First-principles data

Formula & Symmetry & System & Method & Remark & Result \\
\hline
dissociation of adsorbed Al(CH3)3F into adsorbed Al(CH3)3 and F on the Al/Ir-terminated IrAl(110) surface & - & - & harmonic transition-state theory on r2SCAN+rVV10//rev-vdW-DF2 & the same calculation in rev-vdW-DF2 missed its lab check on barriers; a bond is so stretched that an adsorbate may be little more than its pieces & log10(k_rev/s⁻¹) at 300 °C, per site at unit coverages 4.4 \\
low-density a-InGaZnO4 (ρ = 5.53 g/cm³) & - & In atom (neighbours O at 2.05, 2.08, 2.13, 2.20 and 2.26 Å; nearest metal Zn at 3.10 Å; 2.15 Å from the defect) at an O vacancy (charge +2; the missing O was bonded to 2 In, 1 Ga and 1 Zn; nearest metals Ga at 2.0 Å, Zn at 2.0 Å, In at 2.2 Å, In at 2.7 Å and In at 2.8 Å) & r2SCAN & such values missed their lab check, which had only other elements; a learned potential made the glass & ¹¹⁵In C_Q 274 MHz; electric field gradient asymmetry parameter 0.78 \\
Ru(CH3C(CH)C(CH2)CH3) adsorbed on Ru/Si-terminated CsCl-type RuSi(110) & - & - & r2SCAN+rVV10//rev-vdW-DF2 & the same calculation in rev-vdW-DF2 missed its lab check & formation energy E_f with respect to solid ruthenium and gaseous CH4 and H2 6.42 eV \\
amorphous Ta2O5 surface bearing 4.7 OH groups per nm² & - & reaction [C6H5N]H* + HfCl4 → [C6H5N]HfCl3* + HCl at a full inhibitor layer of aniline (bound by aniline + OH* → C6H6N* + H2O; 3.9 per nm²), 1.27 nm² cell & r2SCAN+rVV10 & not checked against measurements; one patch of a glass that a learned potential made; the slab has a lower form & energy of the transition state with respect to the separated reactants 1.35 eV; transition-state energy relative to the adsorbed state 1.97 eV; energy of the adsorbed products relative to the separated reactants 1.09 eV; net reaction energy with reactants and products at infinite separation 1.18 eV \\
Al2Sc & Fd-3m & Sc on Al's site paired with interstitial Al, lowest such form found & r2SCAN + dilute-defect thermodynamics with r2SCAN vibrations & not checked against measurements & log10 c_eq (per lattice site) at 400 °C, stoichiometric composition -31.6; log10 of the equilibrium defect concentration per lattice site at 400 °C with 0.2 at.% excess Al -37.0; log10 of the equilibrium defect concentration per lattice site at 400 °C with 0.2 at.% excess Sc -26.1 \\
regular Si-Si bond with added N near the interface of nitrided SiO2 on Si(001) & - & 1.2 Å into the Si from interface 1 & HSE06 & one site in one model; shallow levels aren't counted & equilibrium charge state at E_F = E_VBM of Si 0.00 e; equilibrium charge state at E_F = E_C in Si -1 e \\
MgF2 bulk phase & P42/mnm & etch reaction MgF2(s) + TMEDA(g) → MgF2(TMEDA)(g) (TMEDA = tetramethylethylenediamine) & RPBE//r2SCAN+rVV10 & only r2SCAN+rVV10 has a lab check's verdict & overall reaction energy per atom removed 1.38 eV \\
CH2NH2 adsorbed on Rh(111) & - & - & optB88-vdW//rev-vdW-DF2 & the same calculation in rev-vdW-DF2 missed its lab check & E_form (ref. CH4(g), NH3(g), H2(g)) 0.11 eV \\
clean TiN (100) facet & - & reaction C5H7O2* + H2 → Hacac + H* at a full inhibitor layer of acetylacetone (enol) (bound by Hacac → C5H7O2* + ½ H2; 3.4 per nm²), 1.78 nm² cell, gas at 10 Pa & transition-state theory on rev-vdW-DF2//r2SCAN+rVV10 & r2SCAN+rVV10 missed its lab check on layers' densities and losses & log10 of the site-normalized net reaction rate in s⁻¹ at 150 °C, with competing channels neglected -13.9; log10 of the site-normalized net reaction rate in s⁻¹ at 250 °C, with competing channels neglected -10.2; log10 of the site-normalized net reaction rate in s⁻¹ at 350 °C, with competing channels neglected -8.2; log10 of the site-normalized net reaction rate in s⁻¹ at 450 °C, with competing channels neglected -6.8 \\
gaseous InHF2 & - & name: difluorohydridoindium & ωB97X-D3(BJ) & - & indium–hydrogen distance 1.677 angstrom; In–F interatomic distance (central atom to ligand) 1.938 angstrom; bond angle ∠(F–In–F) 107 deg; F-In-H bond angle 126 deg \\
TiB2(0001)/w-Al0.67Sc0.33N(0001)/TiB2(0001) junction in short circuit with B termination of both electrodes & - & 8 cation planes thick, ordered alloy with zigzag chains of the rarer cation, AlB2-type TiB2 strained to fit the film, abrupt single-domain model & self-consistent HSE06 on r2SCAN+rVV10 geometries & not checked against measurements; the electrode is strained by up to 6.8%; an electrode reconstructed; a hybrid is unreliable in the metal & out-of-plane electric field in the film (negative when opposite to the polarization) 9.3 MV/cm \\
Si-terminated Mo3Si(110) slab with one Pt atom substituted for Si in its uppermost atomic plane & - & - & rev-vdW-DF2 & - & height of the platinum atom over the uppermost atoms of the pristine surface 0.24 angstrom; Pt off-centering distance 0.26 angstrom; closest platinum–molybdenum contact distance 2.69 angstrom; q_Bader(Pt) -0.84 e; largest atomic displacement in the host lattice 0.11 angstrom \\
HfZrO4 & Pc & point defect Ga_{Hf}, net spin 1 μB at charge 0 and 0 μB at charge -1 & DD-r2SCAN & the same atoms are lower as another defect; from an extrapolated curve; such barriers missed their lab check, and real ones can be far lower & Marcus barrier for electron capture in charge state 0 2.38 eV \\
Ru_3 cluster on the clean GaAs(110) surface & - & lowest form found, including any reaction with the surface & PBEsol & the same calculation in r2SCAN+rVV10 missed its lab check; an atom lies within the surface; it reacts with the surface, and a lower structure may well be missing & average adatom–adatom binding energy per atom of the cluster, isolated-adatom reference (positive = attractive) 1.08 eV; energy per atom relative to the bulk metal 1.17 eV; per-atom atomization energy of the supported cluster, to free atoms and the bare surface 6.60 eV \\
gaseous CrO2Br2 & - & name: dibromodioxochromium & binary-encounter-Bethe (BEB) theory on Hartree-Fock orbitals with an ωB97M-V threshold & not checked against measurements; its ionization threshold is unsure; Hartree-Fock's electronic state may differ from DFT's & ionization rate constant K_iz for Maxwellian electrons at T_e = 2 eV 1.8e-16 m³/s; ionization rate constant K_iz for Maxwellian electrons at T_e = 3 eV 1.8e-15 m³/s; ionization rate constant K_iz for Maxwellian electrons at T_e = 5 eV 1.4e-14 m³/s; ionization rate constant K_iz for Maxwellian electrons at T_e = 10 eV 7.8e-14 m³/s \\
dissociation of adsorbed Rh(C2H5)F5 into adsorbed Rh(C2H4)F5 and H on the Al/Rh-terminated RhAl(110) surface & - & - & harmonic transition-state theory on rev-vdW-DF2 & this method missed its lab check on barriers; only an estimate, as no saddle converged; a reactant or product has no intact minimum & log10(k_rev/s⁻¹) at 300 °C, per site at unit coverages 4.3 \\
Eu-doped polar orthorhombic Hf0.5Zr0.5O2 (Pca2₁) with Eu on 6.25% of cation sites and charge-compensating vacancies on 1.56% of O sites & - & stress-free, one quasi-random Hf15Zr15Eu2O63 cell, single domain, axis 1 the long one and 3 along the polarization as counted from fluorite & LDA & not checked against measurements & elastic constant C44 85 GPa; elastic constant C55 84 GPa; elastic constant C66 120 GPa \\
CO2* on Ru(10-15) & - & - & rev-vdW-DF2 & this method missed its lab check on binding energies & harmonic Gibbs free energy of adsorption at 10 Pa and 200 °C -0.03 eV; harmonic Gibbs free energy of adsorption at 10 Pa and 300 °C 0.22 eV; harmonic Gibbs free energy of adsorption at 10 Pa and 400 °C 0.46 eV \\
GaN & - & point defect Fe_{i} & DD-RSH-CAM & a lower state may be missing; this method missed its lab check on levels & FWHM at 300 K of the luminescence from hole capture by a centre of charge +1 0.53 eV \\
the gas-phase dissociative ionization e⁻ + Hf(EtCp)(NMe2)2 → Hf(EtCp)(NMe2)⁺ (rearranged) + NMe2 + 2 e⁻ & - & - & ωB97M-V//ωB97X-D3(BJ) & not checked against measurements & thermochemical onset at 0 K 9.10 eV \\
isolated neutral K–Os diatomic system & - & lowest electronic state found, the interaction energy over the bare nuclei's repulsion & scalar-relativistic r2SCAN & not checked against measurements & interatomic screening function at 0.3 Å separation 0.120; interatomic screening function at 0.35 Å separation 0.0933; interatomic screening function at 0.4 Å separation 0.0735; interatomic screening function at 0.45 Å separation 0.0581; interatomic screening function at 0.5 Å separation 0.0465; interatomic screening function at 0.6 Å separation 0.0309 \\
NH2* + O* → NH* + OH* on Co(0001) & - & - & optB88-vdW//rev-vdW-DF2 & the same calculation in rev-vdW-DF2 missed its lab check & transition-state energy relative to the separately adsorbed reactants 0.89 eV \\
gaseous POF⁻ & - & doublet, anion of: fluorooxophosphorus & ωB97X-D3(BJ) & - & Hirshfeld atomic charge of P -0.20 e; Hirshfeld atomic charge of O -0.52 e; Hirshfeld atomic charge of F -0.28 e; P Hirshfeld spin population 0.73; O Hirshfeld spin population 0.22; F Hirshfeld spin population 0.06 \\
Co-doped polar orthorhombic Hf0.5Zr0.5O2 (Pca2₁) with Co on 3.12% of cation sites and charge-compensating vacancies on 1.56% of O sites & - & stress-free, one quasi-random Zr16Hf15CoO63 cell & r2SCAN+rVV10 & - & mean Co charge state from Bader partitioning, positive for electron loss 1.36 e; mean Hf charge state from Bader partitioning, positive for electron loss 2.73 e; mean Zr charge state from Bader partitioning, positive for electron loss 2.69 e; mean O charge state from Bader partitioning, positive for electron loss -1.35 e \\